Ir_Pt (next to 4 Co and 8 Cu) in Co3Pt2Cu3 (P4mm) (25% Ir) was studied in WC, where its density of states within about 0.4 eV of the Fermi level equals 0.918 states/eV per atom, its spin polarisation near the Fermi level equals -43.40 %, its net spin moment of the cell equals 11.93 μB and its largest spin moment on one atom equals 1.739 μB.
Cl_Te (site 1 of 8) in Ti2WMoTe8 (P3m1) (1 in 24) was studied in rev-vdW-DF2, where its density of states within about 0.4 eV of the Fermi level equals 0.463 states/eV per atom.